- bare Co(0001), Ru atom (bonded to 8 C, and to 3 Co of the surface) of intact adsorbed (benzene)(1,3-cyclohexadiene)ruthenium, coverage 1.19 per nm²: PBEsol ΔSCF on r2SCAN+rVV10 geometries (remark: its lab check passed, but had no case like this; partly dissociated, with a bond stretched by over 18%; its calibration, in a metal, may not carry over; less sure for a transition metal in a compound) BE(Ru 3d5/2) relative to the Fermi edge with single-line experimental calibration 279.87 eV
- O interstitial near the SiO2/4H-SiC(1-100) interface, d = 0.1 Å from interface 2 into a-SiO2, bonding: 3 Si (q = +2), 2 Si (q = -2): HSE06 (remark: one site in one model; includes a wider rearrangement of the stack; the defect moves or rebonds away from this site; its depth differs with its charge; this method missed its lab check; includes rebonding) Franck–Condon level for +2 → +1 above the valence band top of 4H-SiC 2.18 eV, reorganization energy in the final charge state, q = +2 → +1 1.36 eV, Franck–Condon level for +1 → +2 above the valence band top of 4H-SiC 0.07 eV, reorganization energy in the final charge state, q = +1 → +2 0.75 eV, configuration-coordinate difference ΔQ between the +2 and +1 charge states 12.2 amu^½ Å
- α-Al2O3 [R-3c], Os on Al's site, charge +1, spin 1, about C1 symmetry, nucleus: Al with 6 O at 1.83 to 2.00 Å, 2.87 Å from the atom with the most spin: DD-PBE0 on HSE06 geometries (remark: not fully relaxed; the isotropic part lacks core polarization) a_iso(²⁷Al) 8.55 MHz, axial part b of the aluminum-27 hyperfine interaction (A∥ = A_iso + 2b) 0.93 MHz
- Si(100)-(2×1), with one H on each dimer atom, then modified (added HF: 0.8 per nm²), recoil ejection of H from the surface, kick along the outward normal to the H atom, which has 1 H-Si bond to the surface and lies 0.01 Å below the highest atom, 1.18 nm² cell at 0 K: r2SCAN molecular dynamics (remark: this method missed its lab check on differences between elements' cohesive energies; from the kinematics of one elastic head-on hit from behind, so not a sputtering threshold) lowest helium ion kinetic energy that can impart the threshold recoil 5.61 eV, lowest neon ion kinetic energy that can impart the threshold recoil 19.9 eV, lowest argon ion kinetic energy that can impart the threshold recoil 37.6 eV, lowest krypton ion kinetic energy that can impart the threshold recoil 76.8 eV, lowest xenon ion kinetic energy that can impart the threshold recoil 119 eV, threshold electron energy for knock-on ejection 1.66 keV
- amorphous Ga-Zn-O with Ga:Zn = 5:1, O atom (bonded to 4 Ga; 3.18 Å from the defect) at an O vacancy (charge 0; the missing O was bonded to 3 Ga and 1 Zn; nearest metals Ga at 1.6 Å, Ga at 1.8 Å, Ga at 2.1 Å, Zn at 2.7 Å and Ga at 3.5 Å): r²SCAN (remark: such values missed their lab check; a learned potential made the glass) ¹⁷O quadrupole coupling constant (C_Q) 1.09 MHz, asymmetry parameter of the nuclear quadrupole interaction 0.67
- CF2 adsorbed on InP(100)-(2×2), ending in P dimers with one H each, coverage 0.72 per nm², intact: r2SCAN+rVV10 (remark: at best metastable, as a reacted form is lower in r2SCAN+rVV10; a bond of the surface opens) slab deformation energy 1.39 eV, E(adsorbate in adsorbed geometry) − E(relaxed free adsorbate) 0.29 eV, interaction energy of adsorbate and substrate frozen in their adsorbed geometries -3.26 eV, nonlocal dispersion component of E_ads -0.16 eV, zero-point energy change upon adsorption (ΔZPE) 0.07 eV, largest harmonic wavenumber of the adsorbed species 980 1/cm
- Ru [Fm-3m], Cr on Ru's site at the intrinsic stacking fault on (111): r²SCAN (remark: this method missed its lab check) change in fault energy per 1% of sites, estimated for a dilute random solid solution 0.4 mJ/m²
- amorphous InGaZnO4 (cooled at 3 K/ps), Zn atom (bonded to 5 O; 3.91 Å from the defect) at an O vacancy holding one H (charge -1; as H on metal; the missing O was bonded to 2 Ga and 2 Zn; nearest metals Ga at 1.6 Å, Zn at 1.7 Å, Zn at 2.0 Å, Ga at 2.5 Å and Zn at 3.4 Å): r²SCAN (remark: such values missed their lab check; a learned potential made the glass; it may ionize in a larger cell; metals trap two of the electrons, and in HSE06 such forms are almost never as stable as charge +1) ⁶⁷Zn quadrupolar coupling constant C_Q 16.0 MHz, asymmetry parameter of the nuclear quadrupole interaction 0.85
- atomic H on Al3Ta(110), Al termination, precovered by 21.5 H per nm², in-plane cell area 1.4 nm²: rev-vdW-DF2 (remark: this method missed its lab check on clean surfaces; the layer rearranges into a higher form than its reference, and a lower one may exist; the layer is metastable) formation energy referenced to gas-phase H2 0.29 eV, ΔΔE_ads vs. clean surface (positive = weaker binding) 0.22 eV
- amorphous 4:1:1 indium-gallium-zinc oxide, In atom (bonded to 5 O; 3.93 Å from the defect) at interstitial H (charge -1; as a hydroxyl; nearest metals In at 2.5 Å, In at 2.5 Å, Zn at 2.5 Å, In at 2.8 Å and In at 3.0 Å): r²SCAN (remark: such values missed their lab check, which had only other elements; a learned potential made the glass; metals trap two of the electrons, and in HSE06 such forms are almost never as stable as charge +1; includes a lasting rearrangement of the glass) ¹¹⁵In nuclear quadrupole coupling constant (C_Q) -225 MHz, asymmetry parameter of the nuclear quadrupole interaction 0.75
- AlN, Ni_i, q = +1, 1 unpaired spin: HSE06 Ni–N distance to the 2 nearest N neighbors 1.98 Å, radial force constant k_r between Ni and each of its 2 nearest N neighbours 8.1 eV/Å², Ni–N distance (3rd nearest N atom) 2.00 Å, Ni–N bond-stretching force constant k (3rd closest N atom) 8.3 eV/Å², Ni–Al distance to the 2 nearest Al neighbors 2.25 Å, radial force constant k_r between Ni and each of its 2 nearest Al neighbours 7.9 eV/Å²
- gas-phase protonolysis MoO2I2 + (CH3)2NNH2 → MoO2(CH3N(CH3)NH)I + HI: transition-state theory with Eckart tunneling on r2SCAN-D4//ωB97X-D3(BJ) (remark: the same calculation in ωB97M-V missed its lab check on rates) base-10 logarithm of the limiting high-pressure rate constant k_∞ in cm³ molecule⁻¹ s⁻¹ at 100 °C -16.5, base-10 logarithm of the limiting high-pressure rate constant k_∞ in cm³ molecule⁻¹ s⁻¹ at 200 °C -16.4, base-10 logarithm of the limiting high-pressure rate constant k_∞ in cm³ molecule⁻¹ s⁻¹ at 300 °C -16.4, base-10 logarithm of the limiting high-pressure rate constant k_∞ in cm³ molecule⁻¹ s⁻¹ at 400 °C -16.3
- monoclinic (P21/c) ZrO2 with Al on 12.5% of the cation sites and compensating vacancies on 3.12% of the O sites, with the dopants clustered on neighbouring sites, stress-free, Zr28Al4O62 cell: r²SCAN direction-averaged clamped-strain static permittivity 19.6, smallest principal static relative permittivity, strain-clamped 16.9, intermediate principal static dielectric constant (strain-clamped) 19.3, largest principal low-frequency dielectric constant, clamped (fixed strain) 22.7
- Cu(111) (clean surface), ordered monolayer of the phosphonic acid C2H7O3P (R-PO(OH)2 → RPO3H* + ½ H2, R = ethyl): rev-vdW-DF2 (remark: not checked against measurements; a small difference, which magnifies errors) ΔE per added molecule (4.55 → 5.21 molecules/nm², ΔE < 0 favorable) -0.8 eV
- Ir(111) (clean surface), ordered monolayer of the thiol C10H5F17S (R-SH → RS* + ½ H2, R = 1H,1H,2H,2H-perfluorodecyl), grafting density 2.24 molecules/nm², 1 per simulation cell: r2SCAN+rVV10 on rev-vdW-DF2 geometries (remark: this kind of calculation missed its lab check; such changes were mostly too negative) ΔΦ -0.48 eV
- hydroxylated α-cristobalite SiO2(101) (single silanols, 4.9 OH/nm²), band of the antisymmetric C-H stretch of CH3 bonded to N (the higher in wavenumber of 2 such; 5 modes per cell) at the reacting site after the step O-H* + HfCp(NMe2)3 → O-Hf(NMe2)3* + CpH, in-plane cell area of 1.6 nm²: rev-vdW-DF2 (remark: not checked against measurements; the product may have lower forms) surface-normal component of the infrared intensity per cell 15 km/mol
- atomic N/NiO(100), clean surface, at an adsorbate coverage of 0.73 per square nanometre: RPBE-D3//r2SCAN+rVV10 (remark: not checked against measurements; no Hubbard U; a bond of the surface opens) adsorption energy, negative when adsorption is favourable -3.20 eV, adsorption energy relative to ½ N2 1.86 eV
- amorphous In-Ga-O with In:Ga = 2:1, O atom (bonded to 2 In and 1 Ga; 2.99 Å from the defect) at interstitial H (charge -1; as a hydroxyl; nearest metals Ga at 2.6 Å, In at 2.7 Å, In at 2.7 Å, In at 2.8 Å and Ga at 3.0 Å): LAK on r2SCAN geometries (remark: such values missed their lab check; a learned potential made the glass; it may ionize in a larger cell; metals trap two of the electrons, and in HSE06 such forms are almost never as stable as charge +1) ¹⁷O quadrupole coupling constant (C_Q) 2.96 MHz
- amorphous In-Ga-Zn oxide (In:Ga:Zn = 5:1:6), Zn atom (bonded to 4 O; 3.60 Å from the defect) at interstitial H (charge -1; as H on metal; nearest metals Zn at 1.7 Å, In at 1.9 Å, Zn at 2.2 Å, Zn at 3.3 Å and In at 3.5 Å): r²SCAN (remark: such values missed their lab check; a learned potential made the glass; usually not the lowest form at this charge) ⁶⁷Zn quadrupolar coupling constant C_Q 26.0 MHz, asymmetry parameter of the nuclear quadrupole interaction 0.63
- monoclinic HfO2(001) on amorphous SiO2, Hf atom (bonded to 5 O at 1.96 to 2.17 Å; 6.1 Å from the defect's centre; 1.2 Å into the monoclinic HfO2 from the interface) at an O vacancy with added 2 H (charge +4; 0.5 Å into the amorphous SiO2 from the interface) in a stack: PBEsol ΔSCF on HSE06 geometries (remark: atoms' shifts narrowly missed their lab check; one small model of the interface; atoms move off their sites; the passivant doesn't stay bonded at the defect; a final state kept from drawing electrons into an empty level; the frozen core made Hf's shifts 21% too large in test molecules) Hf 4f CLS vs. the same atom with the defect absent 0.92 eV, Hf 4f initial-state shift referenced to the same atom without the defect 0.94 eV, ΔE_B^final(Hf 4f), screening term only, vs. the same atom without the defect -0.02 eV
- reaction MoH2Cp2* → MoHCp2* + H* on Mo/N-terminated β-Mo2N(001): harmonic transition-state theory on rev-vdW-DF2 (remark: this method missed its lab check on barriers; an adsorbate's ring lies on the surface, and has nearly left its metal; it probably has a faster way to split) lg(k_fwd/s⁻¹) at 200 °C 9.0, lg(k_fwd/s⁻¹) at 300 °C 9.7, lg(k_fwd/s⁻¹) at 400 °C 10.3, log₁₀(k_−1/s⁻¹), reverse step, per site with θ = 1 for each reacting adsorbate, T = 300 °C 10.5
- perovskite (SrHfO3)_8 cell with Nd occupying 2 of the Sr positions and 1 more left vacant, most stable configuration found, stress-free, Pm symmetry, pseudocubic setting (a ≤ b ≤ c): r2SCAN+rVV10 (remark: not checked against measurements) unit-cell dimension a 4.040 Å, lattice parameter b 4.057 Å, c-axis length 4.071 Å, unit-cell volume per formula unit (V/Z) 66.70 Å3, average bond angle at the anions bridging octahedra 155.3 degrees, maximum absolute deviation of the lattice angles α, β, γ from 90° 0.6 degrees
- NiSi2 [No. 225], copper atoms randomly occupying silicon lattice sites, defect-to-lattice-site ratio 5.8:100, corresponding to 9% of the silicon positions: r2SCAN on PBEsol geometries approximate percentage of the projected density of states at E_F on Ni atoms 60 %, approximate percentage of the projected density of states at E_F on Si atoms 30 %, approximate percentage of the projected density of states at E_F on Cu atoms 10 %
- TiSi [No. 62], nitrogen atoms randomly occupying silicon lattice sites, concentration 12% on the silicon sublattice, 6.2 per 100 sites overall, frozen ions, orientationally averaged: r2SCAN + Kubo-Greenwood on PBEsol geometries (remark: may be somewhat high, as the method gives the perfect crystal a resistivity too; the host has few or slow carriers, so it may be off severalfold; many defects may have changed form on relaxing) residual electrical resistivity 195 μΩ-cm, residual resistivity per unit defect concentration 31 μΩ cm per % of sites
- Si2N2O [No. 36], P_Si, overall spin moment 1 μB when the defect charge is 0, 0 μB when it is -1: DD-r2SCAN (remark: one charge is never the lowest (negative U); it has rearranged away from the named sites; one vibration describes it poorly; such barriers missed their lab check, and real ones can be far lower) classical barrier for electron capture at charge state 0 (configuration-coordinate diagram) 0.17 eV, Marcus barrier for conduction-band electron capture by the 0 charge state 0.02 eV, Marcus barrier for hole capture in charge state -1 0.42 eV
- amorphous 1:3:6 indium-gallium-zinc oxide, O atom (neighbours Ga at 1.90 Å (which has 3 O), Ga at 2.02 Å (5 O), Ga at 2.04 Å (4 O), Zn at 2.06 Å (4 O); 3.06 Å from the defect) at an O vacancy holding one H (charge 0; as H on metal; the missing O was bonded to 1 Ga and 3 Zn; nearest metals Zn at 1.8 Å, Zn at 2.0 Å, Ga at 2.2 Å, Zn at 2.5 Å and Zn at 3.2 Å): LAK on r2SCAN geometries (remark: a learned potential made the glass; this form is never the stable one in HSE06) integrated s spin density within the atom's PAW sphere 0.008 electrons, on-site p spin magnetisation within the PAW radius 0.050 electrons
- rhombohedral LaAlO3 [No. 167], Rh_Al: HSE06 ZPL of the conduction-band-to-defect transition (initial charge state +1) 4.03 eV, Franck–Condon shift for electron capture at charge +1 0.87 eV, average phonon energy ⟨ħω⟩ for electron trapping at a defect of charge +1 82 meV, S (Huang–Rhys, lower bound) for e⁻ capture at q = +1 10.6, classical barrier for nonradiative electron capture in the +1 charge state 2.89 eV, PL band maximum ħω_max for radiative capture of a CBM electron in charge state +1 3.16 eV
- single Pd adatom at a close-packed step of Ta(110): transition-state theory on r2SCAN+rVV10 with PBEsol's prefactor (remark: this method missed its lab check on barriers; the program warned about an electronic state; the slab's magnetism may be an artefact) rate constant k(25 °C) per path for terrace hops 820 s⁻¹, rate constant k(100 °C) per path for terrace hops 60000 s⁻¹, rate constant k(250 °C) per path for terrace hops 7.9e+06 s⁻¹, rate constant k(400 °C) per path for terrace hops 1.2e+08 s⁻¹
- amorphous In-Zn-O with In:Zn = 5:1, O atom (bonded to 4 In; 2.43 Å from the defect) at an O vacancy (charge +2; the missing O was bonded to 4 In; nearest metals In at 2.0 Å, In at 2.5 Å, In at 2.9 Å, In at 3.0 Å and Zn at 3.2 Å): HSE06 on r2SCAN geometries (remark: such values missed their lab check; a learned potential made the glass; includes a lasting rearrangement of the glass) ¹⁷O quadrupole coupling constant (C_Q) -3.22 MHz
- the reaction Rh(CH2CHCH2)(CO)2* → Rh(CO)2* + CH2CHCH2* on Rh(111) precovered with 6.0 NH per nm², 1.01 nm² cell: harmonic transition-state theory on optB88-vdW//rev-vdW-DF2 (remark: the same calculation in rev-vdW-DF2 missed its lab check on clean surfaces' barriers; the layer rearranges into a higher form than its reference, and a lower one may exist; the barrier may be too high, as the path starts above the reactants' lowest state; DFT didn't follow the whole path; may be too fast, as any rise to the separated fragments isn't counted) lg(k_fwd/s⁻¹) at 200 °C -1.6, lg(k_fwd/s⁻¹) at 300 °C 0.8, lg(k_fwd/s⁻¹) at 400 °C 2.5
- Ti on Ni sites at the coincidence-matched interface of N-terminated wurtzite AlN(000-1) with NiAl(110), on the most open Ni position, 1 solute per 0.93 nm², 8:11 surface-cell ratio, 12.4° in-plane rotation, AlN under 3.7% and -2.7% strain: r²SCAN (remark: not checked against measurements; an idealized interface, with no sites tried inside the AlN) ΔE_seg from a substitutional site in bulk NiAl (negative = attractive) -1.37 eV
- wurtzite BeO [No. 186], migration of the chromium interstitial, path: the lowest for long-range travel, charge 0: r²SCAN (remark: a rival form or path lies close; the supercell may bias an open shell's anisotropy; not checked against measurements) migration energy E_m at ΔV/V_0 = -1.5% (hydrostatic) 1.662 eV, migration energy E_m at ΔV/V_0 = +1.5% (hydrostatic) 1.586 eV, activation energy for migration under -2% biaxial strain in the (001) plane 2.175 eV, activation energy for migration under +2% biaxial strain in the (001) plane 1.158 eV, migration energy at -1% strain under uniaxial stress along [100], most favorable orientation 1.583 eV, migration energy at +1% strain under uniaxial stress along [100], most favorable orientation 1.465 eV